Simulation summary

rev-vdW-DF2 predicts that Ir(211) with adsorbed CCHCO has a shortest C-Ir distance (adsorbate C, surface Ir) of 2.02 Å, a max. C-C bond length (adsorbate) of 1.48 Å, a d_C–H of the adsorbed species of 1.10 Å and a d_C–O of the adsorbed species of 1.21 Å.